Computed values

## a-InGaZnO4 obtained at a quenching rate of 3 K ps⁻¹, H atom (of a hydroxyl; nearest O at 0.984 and 1.66 Å; its O has Zn at 1.95 Å (which has 4 O), In at 2.17 Å (4 O)) at interstitial H (charge -1; as a hydroxyl; nearest metals Ga at 2.5 Å, Zn at 2.5 Å, In at 2.6 Å, In at 2.6 Å and Zn at 3.3 Å)
LAK on r²SCAN geometries results
remark: such values missed their lab check, which had only other elements; a learned potential made the glass; it may ionize in a larger cell; metals trap two of the electrons, and in HSE06 such forms are almost never as stable as charge +1
quadrupole coupling C_Q of ²H: 0.227 MHz
field-gradient asymmetry η: 0.04

## Si(100)-(2×1):F with one F on each dimer atom, etch step (*Ge)2(*SiF)SiF → the surface without it + SiF2(g) (SiF2 leaving, with its neighbour's F; Ge in place of two of the site's Si neighbours), 1.18 nm² cell
r²SCAN+rVV10 results
remark: this method missed its lab check on barriers; for the first to leave a perfect terrace; the products lie above the transition state; the saddle covers only part of the step
activation barrier: 3.90 eV
overall barrier (largest rise from any state to a later one, desorption included): 4.57 eV

## aluminium nitride [P63mc, No. 186], ordered B-for-Al substitution (1 per 8 Al sites), wurtzite structure, neutral Al7BN8 cell of symmetry P3m1, in tension along [0001], other stresses relaxed
PBEsol results
remark: not checked against measurements; earlier instabilities weren't tested
change in the ideal tensile strength from the pure host's: -27.8 %

## atomic Br (one atom) on free-standing graphene with a single-ring hexavacancy lined by 6 O atoms in place of its rim carbons
transition-state theory on rev-vdW-DF2 on r²SCAN+rVV10 geometries results
remark: not checked against measurements; the atom probably desorbs more easily than it passes; rough, by a factor of ten or more; no tunnelling
log10 of the rate of crossing the barrier through the sheet in s⁻¹ (from where it lands, 25 °C): -12.1
log10 of the rate of crossing the barrier through the sheet in s⁻¹ (from where it lands, 400 °C): 1.1

## Mo3Al [Pm-3n, No. 223], Al lattice sites left vacant at random, 6.2 per 100 lattice sites, or 25% of the Al sites
LDA on PBEsol geometries results
density of states at the Fermi level: 0.58 states/(eV atom)

## Si42C10O64 model of amorphous silicon oxycarbide containing 9 at.% carbon and no hydrogen, reaction Si-O + H2 → Si-H + H-O of one molecule with one Si-O bond, mean over 3 typical bonds
r²SCAN+rVV10 results
remark: barely checked against measurements; the glass is a bond-switching model; probably about 0.2 eV too low, to judge by coupled cluster on molecules; at some sites the attacked bond doesn't fully break
transition-state energy (relative to the free gas and the empty glass): 2.48 eV
activation barrier (from the molecule's lowest state beside the bond): 2.41 eV

## Cl⁻ formation from gaseous SiCl3(O2CH) by electron-induced ion-pair dissociation, leaving SiCl2(O2CH)⁺
r²SCAN-D4//ωB97X-D3(BJ) results
remark: not checked against measurements
thermochemical threshold energy at 0 K: 7.88 eV

## B–Co pair (neutral atoms, isolated), lowest electronic state found, classical scattering by the repulsive part of the potential, by centre-of-mass energy
scalar-relativistic CCSD(T) results
remark: not checked against measurements
momentum-transfer cross section (at 100 eV): 1.71 Å²
momentum-transfer cross section (at 300 eV): 0.984 Å²
momentum-transfer cross section (at 1000 eV): 0.436 Å²
momentum-transfer cross section (at 3000 eV): 0.176 Å²